First-principles data

Within GGA-PBEsol, Zr5AgHg2 (space group P4_2/mcm, no. 132) is found to have a ΔHf of -0.21 eV per atom. Within r²SCAN, LuTi6C3O6 (space group P-31m, no. 162) is found to have a ΔHf of -2.47 eV per atom. Pt4Sn (space group I4/m, no. 87) was studied in r²SCAN, where its ΔHf equals -0.23 eV per atom. Within GGA-PBEsol, Na3Ca2NbO6 (space group Fddd, no. 70) is found to have a ΔHf of -2.53 eV per atom. Within r²SCAN, Sr4Ni3O10 (space group I4/mmm) is found to have a ΔHf of -1.94 eV per atom. Within HSE, Sr2Si3O8 (space group P2_1/c, no. 14) is found to have a ΔHf of -3.06 eV per atom. Ba3RuO5 (space group P4/mmm, no. 123) was studied in r²SCAN, where its ΔHf equals -2.40 eV per atom. BiAlS2 (space group P2/c, no. 13) was studied in r²SCAN, where its ΔHf equals -0.88 eV per atom. Within r2SCAN+D4, PtAuSe4 (space group P2/m, no. 10) is found to have a ΔHf of -0.22 eV per atom. Within r²SCAN, La2HgPdO6 (space group P2_1/c, no. 14) is found to have a ΔHf of -2.12 eV per atom. K2InCr2HfSe8 (space group C2/m, no. 12) was studied in r²SCAN, where its ΔHf equals -1.10 eV per atom. Co5Rh6Si (space group P4/mmm, no. 123) (no spin) was studied in r²SCAN, where its ΔHf equals 0.10 eV per atom. Within r2SCAN+rVV10, TaSiTe (space group P4/nmm, no. 129) is found to have a ΔHf of -0.43 eV per atom. Zr4Pt5Sn4 (space group P-43m, no. 215) was studied in r²SCAN, where its ΔHf equals -0.98 eV per atom. Within r2SCAN+rVV10, Cs2Sb2TeSe3 (space group P-1, no. 2) is found to have a ΔHf of -0.79 eV per atom. Sr7SnN6 (space group Pbcn, no. 60) was studied in r²SCAN, where its ΔHf equals -0.69 eV per atom. Within r2SCAN+rVV10, KSn6Ge24MoTe32 (space group R3m, no. 160) is found to have a ΔHf of -0.08 eV per atom. Ba4La8Fe8O29 (space group P2, no. 3) was studied in r2SCAN+U, where its ΔHf equals -2.80 eV per atom. Within r2SCAN+U+rVV10, SrTiO3 (space group P6_3/mmc, no. 194) is found to have a ΔHf of -3.43 eV per atom. As measured, SrTiO3 (cubic, Pm-3m) has a formation enthalpy of -1670.7 kJ/mol (298 K). Within r2SCAN+U, WO3 (space group P2_13, no. 198) is found to have a ΔHf of -2.17 eV per atom. As measured, WO3 (monoclinic, P21/c) has a formation enthalpy of -842.7 kJ/mol (298 K). NaTa3N4 (space group P-3m1) was studied in r2SCAN+rVV10, where its ΔHf equals -1.13 eV per atom. Sn3GeSe4 (space group Pmc2_1, no. 26) was studied in r2SCAN+rVV10, where its ΔHf equals -0.41 eV per atom. Within r²SCAN, Yb2HfTa2C5 (space group R-3m, no. 166) is found to have a ΔHf of -0.55 eV per atom. CsAg2I3 (space group Cmcm) was studied in r2SCAN+rVV10, where its ΔHf equals -0.77 eV per atom.